DFT results

LAK on r2SCAN geometries predicts that an O atom (bonded to 1 In and 2 Ga; 2.26 Å from the defect) at interstitial H (charge -1; as a hydroxyl; nearest metals Ga at 2.3 Å, Ga at 2.5 Å, Ga at 2.6 Å, Zn at 2.6 Å and In at 2.6 Å) in a-InGaZnO (In:Ga:Zn = 2:1:2) (remark: such values missed their lab check; a learned potential made the glass; metals trap two of the electrons, and in HSE06 such forms are almost never as stable as charge +1; includes a lasting rearrangement of the glass) has a quadrupole coupling C_Q of ¹⁷O of 5.99 MHz.

r2SCAN meta-GGA predicts that interstitial He at the 30° Shockley partial in Si (Fd-3m, cubic) (Burgers vector 1/6⟨112⟩, line along ⟨110⟩, glide plane (111), core structure: glide set, with its core atoms paired along the line, one defect per 15.4 Å of line) (remark: this method missed its lab check) has a binding energy to the dislocation (positive if they attract, Fermi level 0.14 eV above the valence band) of 0.71 eV and a binding energy to the dislocation (positive if they attract, Fermi level 0.73 eV above the valence band) of 0.71 eV.

rev-vdW-DF2 gives the band of the Si-O stretch of O bonded to Si and two Y (one mode per cell) at the reacting site after the step O-H* + SiMe3(NMe2) → O-SiMe3* + HNMe2 on hydroxylated bixbyite Y2O3(111), with 3.1 bridging OH per nm² (1.9 nm² cell) (remark: not checked against measurements; the product may have lower forms) an infrared intensity (per cell, field normal to the surface) of 160 km/mol.

RPBE ΔSCF on r2SCAN+rVV10 geometries gives a Ta atom (in C8H24N4Ta; bonded to 4 N, and to 2 Ni of the surface) of reacted Ta(NMe2)5 (split into C8H24N4Ta (on Ni and Si) and C2H6N (on Ni and Si)) on NiSi(010) (clean surface, Pnma indexing, b = shortest axis) (coverage 0.44 per nm²) (remark: not checked against measurements; the thin slab distorts; the surface is metastable, as it has a lower form; other products may be lower; less sure for a transition metal in a compound) a core-level Ta 4f7/2 binding-energy shift (relative to Ta bonded to 5 N in gaseous Ta(NMe2)5, after adding the adsorbate-free surface's work function) of -0.40 eV.

one-shot HSE06 on r2SCAN+rVV10 orbitals and geometries gives a free-standing (001) slab of polar orthorhombic (Pca21) HfO2 with 6 cation layers (polar axis c, with 1 H2O taken up on each face per 26 Å² cell, faces named by its polarization as cut) (remark: the same calculation in r2SCAN+rVV10 missed its lab check; the film left that phase as it relaxed, and what it became depends on the search; rough, as the bare film leaves this phase) an energy change from the bare film (per H2O taken up, negative if favorable) of -1.582 eV.

detailed balance with unit sticking on r2SCAN+rVV10//rev-vdW-DF2 gives HfI4 adsorbed on Si-terminated HfSi(210) (axes b < c < a) (remark: the same calculation in rev-vdW-DF2 missed its lab check on binding energies) a log10 of the desorption rate constant in s⁻¹ (200 °C) of -19.3, a log10 of the desorption rate constant in s⁻¹ (300 °C) of -12.9 and a log10 of the desorption rate constant in s⁻¹ (400 °C) of -8.5.

r2SCAN meta-GGA predicts that an As_Ga-Sn_Ga pair in cubic GaAs (charge +1) has a Bader charge of As (one atom 1.8 Å from the defect's centre) of -0.56 e, a Bader charge of As (one atom 2.1 Å from the defect's centre) of 0.09 e, a Bader charge of As (mean over 2 atoms 2.6 Å from the defect's centre) of -0.49 e, a Bader charge of As (one atom 3.5 Å from the defect's centre) of -0.48 e, a Bader charge of Ga (one atom 3.5 Å from the defect's centre) of 0.66 e and a Bader charge of Ga (one atom 3.8 Å from the defect's centre) of 0.65 e.

r2SCAN+rVV10//rev-vdW-DF2 gives NH2 adsorbed on Rh(111) with an F precoverage of 11.9 nm⁻² (1.01 nm² cell) (remark: the same calculation in rev-vdW-DF2 missed its lab check on clean surfaces; the layer rearranges into a higher form than its reference, and a lower one may exist; the slab's lower magnetic state isn't used) a formation energy (against NH3(g) and H2(g)) of -0.52 eV and a change in adsorption energy from the clean surface (positive if weaker) of 0.06 eV.

PBEsol on r2SCAN+rVV10 geometries predicts that a rocksalt-structured MgO/BeO superlattice with (111) interfaces (1 and 1 cation planes in turn, stress-free, space group R3, pseudocubic axes a ≤ b ≤ c) (remark: this method missed its lab check; the rock-salt cell is probably only metastable; the structure is a saddle, not a minimum) has an optical permittivity along a of 3.39, an optical permittivity along b of 3.39 and an optical permittivity along c of 3.39.

r2SCAN meta-GGA predicts that O-vacancy defect near the interface of an amorphous La2O3 film on amorphous SiO2 (5.9 Å into the amorphous SiO2 from interface 1, total charge 0, reaction: Si-Si + H2 → Si-H + H-Si) (remark: one path at one site in one model; only H's modes are counted; not checked against measurements) has a zero-point correction to the forward barrier (with hydrogen) of 0.066 eV, a zero-point correction to the forward barrier (with deuterium) of 0.047 eV, a zero-point correction to the reverse barrier (with hydrogen) of -0.105 eV, a zero-point correction to the reverse barrier (with deuterium) of -0.075 eV, a zero-point correction to the reaction energy (with hydrogen) of 0.171 eV and a zero-point correction to the reaction energy (with deuterium) of 0.121 eV.

r2SCAN meta-GGA predicts that Fe on Rh's site in RhSi (Pnma) has a Bader charge of Fe of 0.19 e, a magnetic moment of Fe of 2.18 μB, a relaxation volume of -1.5 Å³, a shortest Fe-Si distance of 2.39 Å and a shortest Fe-Rh distance of 2.76 Å.

r2SCAN meta-GGA predicts that Rh migration by the vacancy mechanism in VN (P-6m2) (on N's site, paired with a vacancy of N, rich limits set by the pure elements or spontaneous vacancies, ignoring other compounds) (remark: this method missed its lab check; may not be converged with the cell's size; an upper bound; diffusion in real samples may be far faster) has an activation energy of diffusion with equilibrium vacancies (V-rich) of 3.64 eV and an activation energy of diffusion with equilibrium vacancies (N-rich) of 6.35 eV.

r2SCAN meta-GGA gives a Zn atom (bonded to 5 O; 2.74 Å from the defect) at an O vacancy (charge +2; the missing O was bonded to 1 In, 1 Ga and 1 Zn; nearest metals In at 2.2 Å, Ga at 2.5 Å, Zn at 2.7 Å, Zn at 2.7 Å and In at 3.5 Å) in a-InGaZnO (In:Ga:Zn = 3:2:1) (remark: such values missed their lab check; a learned potential made the glass) a quadrupole coupling C_Q of ⁶⁷Zn of 25.8 MHz and a field-gradient asymmetry η of 0.48.

r2SCAN+rVV10//rev-vdW-DF2 predicts that SiHI3_ads → SiHI2_ads + I_ads on silicon-terminated Mo5Si3(110) (remark: the same calculation in rev-vdW-DF2 missed its lab check; it probably has a faster way to split; DFT didn't follow the whole path) has an activation barrier from the adsorbed reactant of 0.23 eV and an energy of the transition state relative to the gas-phase reactant of -0.66 eV.

HSE06 (partly with r2SCAN force constants) + T-matrix and Boltzmann transport gives Rh_In in ZnInGaO4 (R3m, rhombohedral) (ordered model, neutral, 1e20 defects/cm³, averaged over directions) (remark: the same calculation in r2SCAN missed its lab check; the real, disordered material conducts heat much less well) a lattice thermal conductivity at 300 K (with only the defect's mass change) of 24.6 W/(m K) and a lattice thermal conductivity at 300 K (with only the defect's force-constant change) of 23.5 W/(m K).

LDA on r2SCAN+rVV10 geometries gives a shorted metal-ferroelectric-metal structure of Pca2_1 ZrO2(001) with Ti-terminated TiB2(0001) as top and bottom electrodes (8 cation planes thick, AlB2-type TiB2 strained to fit the film, abrupt single-domain model, polarization counted from cubic fluorite) (remark: the same calculation in HSE06 missed its lab check; the film became distorted at an interface) an electron barrier (interface that the polarization points away from) of 0.63 eV, an electron barrier (interface that the polarization points toward) of 0.32 eV, a hole barrier (interface that the polarization points away from) of 3.17 eV and a hole barrier (interface that the polarization points toward) of 3.48 eV.

DD-RSH-CAM gives Ir on Al's site in ScAl7N8 (Cm) (an ordered alloy, on the 2a site with 4 N neighbours at a mean 1.91 Å) (remark: spin-orbit coupling matters here, and is left out; less sure for a partly filled d or f shell) a transition level above valence band (+2/+1) of 1.94 eV, a transition level below conduction band (+2/+1) of 4.06 eV, a transition level above valence band (+1/0) of 2.88 eV, a transition level below conduction band (+1/0) of 3.12 eV, a transition level above valence band (0/-1) of 3.46 eV and a transition level below conduction band (0/-1) of 2.54 eV.

r2SCAN with half a core hole gives an O atom (neighbours Ga at 1.80 Å (which has 4 O), Ga at 1.86 Å (6 O), Ga at 2.33 Å (5 O); 3.69 Å from the defect) at an O vacancy (charge 0; the missing O was bonded to 3 Ga; nearest metals Ga at 1.3 Å, Ga at 1.4 Å, Ga at 3.0 Å, Ga at 3.2 Å and Ga at 3.5 Å) in amorphous Ga-Zn mixed oxide with a molar Ga-to-Zn ratio of 5:1 (1 eV broadening, energy scale calibrated to ZnO's measured peak) (remark: such values missed their lab check; a learned potential made the glass; includes a lasting rearrangement of the glass) an onset of the O K-edge absorption (where the cross-section reaches 0.25 Mb) of 531.93 eV, a centroid of the O K-edge absorption (over 528 to 548 eV) of 539.35 eV, a peak energy of the O K-edge absorption (1st of 2 peaks) of 534.2 eV and a peak energy of the O K-edge absorption (2nd of 2 peaks) of 541.5 eV.

ωB97X-D3(BJ) predicts that gas-phase V(N(CH3)2)4 + N2H4 → V(N(CH3)2)3(NH2NH) + HN(CH3)2 has a reaction entropy at 298 K and 1 bar of 12.0 J/(mol K) and a zero-point contribution to the reaction enthalpy of 2.5 kJ/mol.

rev-vdW-DF2 gives the band of the Si-O stretch of O bonded to Mg and Si (the higher in wavenumber of 2 such; one mode per cell) at the reacting site before the step Mg-O-H* + HfCl4 → Mg-O-HfCl3* + HCl (earlier: MgCp2 binds at O-H and loses Cp as CpH, then H2O replaces the grafted group's Cp with OH, releasing CpH) on α-cristobalite SiO2(101) with 4.9 single silanols per nm² (1.6 nm² cell) (remark: other bonds also changed, which the equation doesn't show) a mean length of the stretching bonds of 1.586 Å.

rev-vdW-DF2 gives Mo(PhEt)2 adsorbed on Mo(110) precovered with 9.1 CO per nm² (1.75 nm² cell, PhEt: ethylbenzene) (remark: this method missed its lab check on clean surfaces; includes a transfer of charge that depends on the cell, and is probably overstated) an adsorption energy (negative if bound) of -2.04 eV.

PBEsol ΔSCF on r2SCAN+rVV10 geometries gives a Si atom (in C8H21N2Si; bonded to H and 2 N, and to O and Cu of the surface) of reacted SiH2(NEt2)2 (split into C8H21N2Si (on Cu and O) and H (on Cu)) on clean (111)-oriented Cu2O surface (coverage 0.81 per nm²) (remark: not checked against measurements; another termination may be more stable; the surface is metastable, as it has a lower form; includes a rearrangement of the slab; other products may be lower) a core-level Si 2p3/2 binding-energy shift (relative to Si bonded to 2 H and 2 N in gaseous SiH2(NEt2)2) of 0.66 eV.

HISS predicts that Si on C's site next to interstitial F in 4H-SiC (P63mc) (on the quasi-cubic site of C, net spin 0 μB at charge +3 and 1 μB at charge +2) (remark: one charge is never the lowest (negative U); such barriers missed their lab check, and real ones can be far lower) has a classical capture barrier from the configuration-coordinate curves (hole capture at charge +2) of 0.06 eV.

DD-PBE0 on HSE06 geometries gives Ni_Si in Si2N2O (Cmc21, orthorhombic) (charge -2, spin 1, about C1 symmetry, nucleus: Si with 1 O at 1.65 Å and 3 N at 1.65 to 1.76 Å, 2.99 Å from the atom with the most spin) (remark: the isotropic part lacks core polarization) an isotropic ²⁹Si hyperfine coupling a of 2.74 MHz and an axial ²⁹Si hyperfine coupling b (A∥ = a + 2b) of -0.45 MHz.

RPBE//rev-vdW-DF2 predicts that WCl5 adsorbed on Si-terminated tetragonal WSi2(112) precovered with 4.8 CH3 per nm² (1.24 nm² cell) (remark: the same calculation in rev-vdW-DF2 missed its lab check on clean surfaces; an adsorbed state may be short-lived; it binds differently on the clean surface) has a change in adsorption energy from the clean surface (positive if weaker) of 1.48 eV.

r2SCAN ΔSCF on r2SCAN+rVV10 geometries gives a Ta atom (in C8H19N2Ta; bonded to 2 N, and to 2 O of the surface) of the adsorbed product of the step O-H* + O-Ta(NtBu)(NEt2)2* → (O)2Ta(NtBu)(NEt2)* + HNEt2 (earlier: Ta(NtBu)(NEt2)3 binds at O-H and loses NEt2 as HNEt2) on amorphous Ta2O5 with 4.7 OH per nm² (coverage 0.79 per nm²) (remark: its lab check passed, but had no case like this; one small patch, and a learned potential made the glass; the surface is metastable, as it has a lower form; its calibration, in a metal, may not carry over; the product may have lower forms; less sure for a transition metal in a compound) a core-level Ta 4f7/2 binding energy (from the vacuum level of the adsorbate-free surface, calibrated to one measured line) of 28.97 eV.

DD-r2SCAN predicts that an O_N-Va_Ga pair in hexagonal GaN (net spin 2 μB at charge 0 and 1 μB at charge -1) (remark: the spin is unsure; the carrier changes its orbital on the way; such barriers missed their lab check, and real ones can be far lower) has a Marcus capture barrier (electron capture at charge 0) of 0.76 eV and a Marcus capture barrier (hole capture at charge -1) of 0.52 eV.

r2SCAN meta-GGA predicts that a Zn atom (neighbours O at 1.90, 1.90 and 1.94 Å; H at 1.84 Å; nearest metal Ga at 2.92 Å; 1.84 Å from the defect) at an O vacancy holding two H (charge +2; as one H on metal and a hydroxyl; the missing O was bonded to 1 In and 2 Zn; nearest metals Zn at 1.9 Å, Zn at 2.0 Å, In at 2.1 Å, In at 3.3 Å and Ga at 3.4 Å) in a-InGaZnO (In:Ga:Zn = 3:1:2) (remark: such values missed their lab check; a learned potential made the glass; the sign means little, as η is near 1) has a quadrupole coupling C_Q of ⁶⁷Zn of 23.1 MHz and a field-gradient asymmetry η of 0.94.

r2SCAN meta-GGA predicts that an extra Ge atom in amorphous Ru46W28N26 (relaxed from the largest voids, mean over sites) (remark: this method missed its lab check; a learned potential made the glass; other atoms move most in some hops; an estimate, as the glass settled further at some sites; single hops understate the barrier to diffusion) has a solution energy at the easiest hop's saddle (against bulk Ge) of 1.49 eV.

DFT (PBEsol) gives Ca-doped rock-salt BaO (1 Ca replacing Ba in 16 formula units) (stress-free, space group R3m, pseudocubic axes a ≤ b ≤ c) (remark: not checked against measurements; the cell is polar, so this may be a frozen ferroelectric's response; includes local shifts around the defects) an ionic polarization from formal charges of 7.1 μC/cm².

r2SCAN ΔSCF on r2SCAN+rVV10 geometries predicts that an O atom (in C6H18N3O3Ti; bonded to 2 O) of the adsorbed product of the step O-Ti(NMe2)3* + O3 → O-Ti(NMe2)2(NMeCH2-OOOH)* (earlier: Ti(NMe2)4 binds at O-H and loses NMe2 as HNMe2) on hydroxylated anatase TiO2(001), with 4.7 terminal OH per nm² (coverage 0.78 per nm²) (remark: its lab check passed, but had no case like this; the real surface's full reconstruction is left out; the product may have lower forms; less sure, as electrons probably drifted into a level that the hole pulls down) has a core-level O 1s binding energy (from the vacuum level of the adsorbate-free surface, calibrated to one measured line) of 540.11 eV, a core-level O 1s binding-energy shift (relative to the substrate's own line) of 4.46 eV and a final-state (screening) part of the O 1s shift (relative to the substrate's own line) of 1.25 eV.

B3LYP-D4/C-PCM predicts that the third transition state in the aqueous cleavage of the Si-O bond of SiF3-OSiH3 (a cluster model of SiO2) by acetic acid (3 further explicit waters, etchant at 1 mol/L, associative path; at this point: 2 H transfers) has a Si-O distance (bond to the leaving group) of 1.798 Å and a magnitude of the imaginary frequency of 517 cm-1.